Simulation summary

Within PBEsol, TaNaO2 [R3m, #160] is found to have a density ρ of 8.964 g/cc, a mean nearest-neighbor separation of 2.184 Å, a unit-cell edge length a of 2.931 Å, a c lattice constant of 17.63 Å and a ⟨dNN⟩ (Na site, 6-fold coordination) of 2.344 Å. MoHfSeTe3 [P-6m2, #187] was studied in r2SCAN+rVV10, where its density ρ equals 7.615 g/cc, its mean nearest-neighbor separation equals 2.756 Å, its unit-cell edge length a equals 3.659 Å, its c lattice constant equals 27.69 Å and its ⟨dNN⟩ (Hf site, 6-fold coordination) equals 2.766 Å.